Y2CN2O2 (space group #164) was studied in HSE06, where its calculated direct band gap equals 5.213 eV.
Within PBEsol, Si substituting for Al (next to 9 Al and 3 Ga) in Ag3Ga2Al6 (space group R-3m) (1 in 24) is found to have a density of states within about 0.4 eV of the Fermi energy of 0.344 states/eV per atom.
Within r2SCAN, K on the Na site (KNa) (4-fold site) in Na10SrSn12 (space group #217) (site fraction 1/20) is found to have a calculated largest eigenvalue gap in the neighborhood of the Fermi level of 0.915 eV and a calculated highest occupied to lowest unoccupied eigenvalue gap of 0.915 eV.
SmCo2B2 (space group I4/mmm) was studied in optB86b-vdW+U, where its density of states within about 0.2 eV of the Fermi energy equals 0.608 states/eV per atom, its spin polarization around the Fermi energy equals 43.95 % and its largest on-site spin moment equals 5.572 μ_B.
Within HSE06, a Cd3S2Te(11-20) slab (space group #156) (10.7 Å slab) is found to have a mean nearest-neighbor separation of 2.554 Å, a distance between the top and bottom atomic planes of the slab of 9.745 Å and a smallest interatomic separation of 2.459 Å.
a Ta4IrCo(101) slab (space group #124) (5.9 Å slab) was studied in r2SCAN, where its E_vac − EF equals 4.33 eV.
a Sc4HfAl2(0001) slab (space group #166) (7.3 Å slab) was studied in r2SCAN, where its density of states within about 0.2 eV of the Fermi energy equals 1.472 states/eV per atom.
A neutral vacancy on the Au sublattice (VAu) in Pt3Au2 (space group #164) (35-atom host supercell) was studied in r2SCAN, where its mean radial displacement of the defect's first coordination shell (positive outward) equals -0.053 Å and its largest atomic shift in the host crystal equals 0.064 Å.
Pb on the Al site (PbAl) (site 2 of 3) in La2Au3AgAl4 (space group #21) (site fraction 1/12) was studied in HISS, where its density of states within about 0.4 eV of the Fermi energy equals 0.398 states/eV per atom.
HgGa2Te2Se2 (space group #1) was studied in SCAN (remark: doubtful: it includes the strain energy of another functional's geometry), where its formation enthalpy equals -0.43 eV/atom.
Within LDA, vanadium on the Ti site in ZrTiFe2 (space group #123) (site fraction 1/8) is found to have a density of states within about 0.4 eV of the Fermi energy of 0.813 states/eV per atom.
Within PBEsol, a Cr3C(010) slab (space group #62) (16.5 Å slab) is found to have a density of states within about 0.2 eV of the Fermi energy of 0.917 states/eV per atom.
Ti2MnFe (space group #123) was studied in SevenNet-0 (machine-learned potential), where its formation enthalpy equals -0.43 eV/atom.
Fe on the Si site (FeSi) in A15 Cr3Si (12.5% Fe doping) was studied in r2SCAN, where its density of states within about 0.4 eV of the Fermi energy equals 0.672 states/eV per atom, its spin polarization around the Fermi energy equals -2.71 %, its total spin moment per cell equals 3.093 μ_B and its largest on-site spin moment equals 2.528 μ_B.
Within BEEF-vdW, Cu5Al4 (space group I4/mmm) is found to have a calculated band-gap energy of 0.00 eV.
Within r2SCAN, the (101) surface of Ta2VMo3 (space group P4/mmm) (6.0 Å film) is found to have a density of states within about 0.2 eV of the Fermi energy of 1.006 states/eV per atom.